Simulation summary

SrZn3Al [I4mm, No. 107] by DFT (r2SCAN) => bare Drude plasma energy 6.06 eV, minimum unscreened ħω_p over polarizations 5.98 eV, energy of the lowest plasmon mode 11.68 eV, −Re(ε)/Im(ε) at a wavelength of 633 nm 0.34, solar absorptivity of the opaque material 31 %, visible light transmission (VLT) through a 10 nm film 26 %